Q: What does ωB97X-D3(BJ) give for gaseous TiCl2(NMe2)⁺ (singlet, cation of: dichloro(dimethylamido)titanium)?
A: The distance between the central Ti atom and a coordinating Cl atom is 2.140 Å, the interatomic distance d(Ti-N) is 1.786 Å, the angle between two Ti–Cl bonds is 122 deg and the θ_Cl-Ti-N is 116 deg.

Q: What does ωB97X-D3(BJ) give for the homogeneous gas reaction in which TiI4 and SiCl4 swap ligands to yield TiClI3 and SiCl3I?
A: The new Ti–Cl bond length in the first product is 2.15 Å, the MBO of the newly formed Ti–Cl bond in product 1 is 1.23, the Hirshfeld atomic charge of titanium in product 1 is 0.23 e, the length of the newly formed Si–I bond in the second product is 2.39 Å, the Mayer bond order (MBO) of the newly formed Si–I bond in the second product is 1.24 and the Hirshfeld partial charge q(Si) in the second product is 0.29 e.

Task: estimate the ωB97X-D3(BJ) result for gaseous TiClI (name: chloroiodotitanium).
Answer: interatomic distance d(Ti-Cl) 2.247 Å, interatomic distance d(Ti-I) 2.583 Å and θ_Cl-Ti-I 179 deg

Q: What does PBE0-D3(BJ) give for gaseous TiCl3(OiPr)?
A: The Ti-Cl bond length (central atom to ligand) is 2.191 Å, the Ti-O bond length (central atom to ligand) is 1.715 Å, the intrinsic atomic orbital charge on the central Ti is 1.26 e and the QTAIM atomic charge q(Ti) at the central atom is 2.14 e.

Task: estimate the ωB97X-D3(BJ) result for gaseous TiCl3I (name: trichloroiodotitanium).
Answer: distance between the central Ti atom and a coordinating Cl atom 2.156 Å, interatomic distance d(Ti-I) 2.497 Å, angle between two Ti–Cl bonds 110 deg and θ_Cl-Ti-I 109 deg

Q: What does ωB97X-D3(BJ) give for gaseous TiClBr (name: bromochlorotitanium)?
A: The interatomic distance d(Ti-Cl) is 2.247 Å, the interatomic distance d(Ti-Br) is 2.394 Å and the θ_Br-Ti-Cl is 180 deg.

Task: estimate the ωB97X-D3(BJ) result for the transition state of the gas-phase silylation TiCpCl3 + Si2H6 → Ti(SiH3)CpCl2 + SiH3Cl (singlet path).
Answer: breaking Ti–Cl bond length 2.45 Å, MBO of the breaking Ti–Cl bond 0.69, breaking Si-Si bond distance 2.62 Å, Mayer bond order of the breaking Si-Si bond 0.48, r(Ti–Si) for the bond being formed 2.70 Å and MBO of the forming Ti–Si bond 0.56

Q: What does ωB97X-D3(BJ) give for the homogeneous gas reaction in which Ti(CH3)Cl3 and BH3 swap ligands to yield TiH(CH3)Cl2 and BH2Cl?
A: The reacting Ti-Cl bond length in reactant 1 is 2.17 Å, the Mayer bond order of the reacting Ti-Cl bond in the first reactant is 1.15, the Hirshfeld partial charge on the Ti atom of the first reactant is 0.45 e, the r(B-H) for the reacting bond of reactant 2 is 1.20 Å, the Mayer bond order in reactant 2 of the B–H bond involved in the reaction is 0.98 and the Hirshfeld atomic charge q(B) in the second reactant is 0.18 e.

Q: What does ωB97X-D3(BJ) give for the transition state of the gas-phase ligand exchange TiCpCl3 + Al(CH3)3 → Ti(CH3)CpCl2 + Al(CH3)2Cl (singlet path, step 2 of 2)?
A: The length of the Ti–Cl bond that is cleaved in the reaction is 3.01 Å, the Ti-Cl MBO (bond broken on reaction) is 0.25, the length of the Al–C bond that is cleaved in the reaction is 2.42 Å, the Al-C MBO (bond broken on reaction) is 0.24, the d(Ti–C) for the bond formed by the reaction is 2.15 Å and the Mayer bond order (MBO) of the Ti–C bond created during the reaction is 0.98.

Task: estimate the ωB97X-D3(BJ) result for the pre-reactive complex for the protonolysis reaction TiCl4 + N2H4 → Ti(NH2NH)Cl3 + HCl in the gas phase (singlet).
Answer: length of the Ti–Cl bond that is cleaved in the reaction 2.30 Å, Ti-Cl MBO (bond broken on reaction) 0.94, length of the H–N bond that is cleaved in the reaction 1.01 Å, H-N MBO (bond broken on reaction) 0.94, d(Ti–N) for the bond formed by the reaction 2.18 Å and Mayer bond order (MBO) of the Ti–N bond created during the reaction 0.84

Task: estimate the PBE0-D3(BJ) result for gaseous TiCl4(py) (py: pyridine).
Answer: Ti-Cl bond length (central atom to ligand) 2.201 Å, Ti-N bond length (central atom to ligand) 2.341 Å, intrinsic atomic orbital charge on the central Ti 1.21 e and QTAIM atomic charge q(Ti) at the central atom 2.11 e

Q: What does PBE0-D3(BJ) give for gaseous TiCl?
A: The Ti-Cl bond length (central atom to ligand) is 2.249 Å, the intrinsic atomic orbital charge on the central Ti is 0.55 e and the QTAIM atomic charge q(Ti) at the central atom is 0.72 e.

Q: What does ωB97X-D3(BJ) give for gaseous TiCl4 (name: titanium tetrachloride)?
A: The distance between the central Ti atom and a coordinating Cl atom is 2.156 Å, the θ_min(Cl–Ti–Cl) is 109 deg and the ∠(Cl–Ti–Cl)_max is 110 deg.

Task: estimate the ωB97X-D3(BJ) result for the product complex of the gas-phase abstraction TiCpCl3 + CH3 → TiCpCl2 + CH3Cl (doublet).
Answer: length of the Ti–Cl bond that is cleaved in the reaction 2.56 Å, Ti-Cl MBO (bond broken on reaction) 0.38, d(C–Cl) for the bond formed by the reaction 1.79 Å and Mayer bond order (MBO) of the C–Cl bond created during the reaction 0.90

Q: What does ωB97X-D3(BJ) give for the gas-phase ligand exchange TiCpCl3 + BH3 → TiHCpCl2 + BH2Cl?
A: The reacting Ti-Cl bond length in reactant 1 is 2.21 Å, the Mayer bond order of the reacting Ti-Cl bond in the first reactant is 1.14, the Hirshfeld partial charge on the Ti atom of the first reactant is 0.35 e, the r(B-H) for the reacting bond of reactant 2 is 1.20 Å, the Mayer bond order in reactant 2 of the B–H bond involved in the reaction is 0.98 and the Hirshfeld atomic charge q(B) in the second reactant is 0.18 e.

Task: estimate the ωB97X-D3(BJ) result for gaseous TiCl3(NC4H8)⁺ (doublet, cation of: trichloro(pyrrolidino)titanium) (remark: the ion is at best metastable).
Answer: distance between the central Ti atom and a coordinating Cl atom 2.129 Å, interatomic distance d(Ti-N) 2.025 Å, angle between two Ti–Cl bonds 114 deg, smallest ∠(Cl–Ti–N) 103 deg and largest chlorine–titanium–nitrogen bond angle 106 deg

Task: estimate the ωB97X-D3(BJ) result for the gas-phase ligand exchange TiCpCl3 + AlH3 → TiHCpCl2 + AlH2Cl.
Answer: reacting Ti-Cl bond length in reactant 1 2.21 Å, Mayer bond order of the reacting Ti-Cl bond in the first reactant 1.14, Hirshfeld partial charge on the Ti atom of the first reactant 0.35 e, r(Al-H) for the reacting bond of reactant 2 1.59 Å, Mayer bond order in reactant 2 of the Al–H bond involved in the reaction 0.95 and Hirshfeld atomic charge q(Al) in the second reactant 0.49 e

Task: estimate the ωB97X-D3(BJ) result for the homogeneous gas reaction in which TiBr4 and Al(CH3)2Cl swap ligands to yield TiBr3Cl and Al(CH3)2Br.
Answer: new Ti–Cl bond length in the first product 2.15 Å, MBO of the newly formed Ti–Cl bond in product 1 1.23, Hirshfeld atomic charge of titanium in product 1 0.33 e, length of the newly formed Al–Br bond in the second product 2.27 Å, Mayer bond order (MBO) of the newly formed Al–Br bond in the second product 1.12 and Hirshfeld partial charge q(Al) in the second product 0.55 e

Q: What does ωB97X-D3(BJ) give for the reactant complex of the gas-phase abstraction TiCpCl3 + CH3 → TiCpCl2 + CH3Cl (doublet)?
A: The length of the Ti–Cl bond that is cleaved in the reaction is 2.21 Å, the Ti-Cl MBO (bond broken on reaction) is 1.12, the d(C–Cl) for the bond formed by the reaction is 3.77 Å and the Mayer bond order (MBO) of the C–Cl bond created during the reaction is 0.00.

Q: What does ωB97X-D3(BJ) give for the activated complex of the insertion Ti(CH3)Cl3(g) + SiH2(g) → Ti(SiH2Cl)(CH3)Cl2(g) (singlet path, step 2 of 2)?
A: The length of the Ti–Cl bond that is cleaved in the reaction is 3.23 Å, the Ti-Cl MBO (bond broken on reaction) is 0.12, the d(Ti–Si) for the bond formed by the reaction is 2.48 Å, the Mayer bond order (MBO) of the Ti–Si bond created during the reaction is 0.92, the d(Si–Cl) for the bond formed by the reaction is 2.08 Å and the Mayer bond order (MBO) of the Si–Cl bond created during the reaction is 1.05.

Q: What does ωB97X-D3(BJ) give for gaseous TiCl3(NCO)⁻ (doublet, anion of: trichloro(isocyanato)titanium)?
A: The distance between the central Ti atom and a coordinating Cl atom is 2.282 Å, the interatomic distance d(Ti-N) is 1.976 Å, the θ_min(Cl–Ti–Cl) is 106 deg, the ∠(Cl–Ti–Cl)_max is 113 deg, the smallest ∠(Cl–Ti–N) is 104 deg and the largest chlorine–titanium–nitrogen bond angle is 112 deg.

Task: estimate the ωB97X-D3(BJ) result for the homogeneous gas reaction in which TiF4 and SiCl4 swap ligands to yield TiClF3 and SiCl3F.
Answer: new Ti–Cl bond length in the first product 2.17 Å, MBO of the newly formed Ti–Cl bond in product 1 1.12, Hirshfeld atomic charge of titanium in product 1 0.74 e, length of the newly formed Si–F bond in the second product 1.58 Å, Mayer bond order (MBO) of the newly formed Si–F bond in the second product 1.18 and Hirshfeld partial charge q(Si) in the second product 0.42 e

Q: What does PBE0-D3(BJ) give for gaseous TiCl(OiPr)3?
A: The Ti-Cl bond length (central atom to ligand) is 2.245 Å, the Ti-O bond length (central atom to ligand) is 1.771 Å, the intrinsic atomic orbital charge on the central Ti is 1.41 e and the QTAIM atomic charge q(Ti) at the central atom is 2.26 e.

Task: estimate the ωB97X-D3(BJ) result for the metathesis reaction TiCl4(g) + SiH3N(CH3)2(g) → Ti(N(CH3)2)Cl3(g) + SiH3Cl(g).
Answer: reacting Ti-Cl bond length in reactant 1 2.16 Å, Mayer bond order of the reacting Ti-Cl bond in the first reactant 1.20, Hirshfeld partial charge on the Ti atom of the first reactant 0.42 e, r(Si-N) for the reacting bond of reactant 2 1.72 Å, Mayer bond order in reactant 2 of the Si–N bond involved in the reaction 1.11 and Hirshfeld atomic charge q(Si) in the second reactant 0.34 e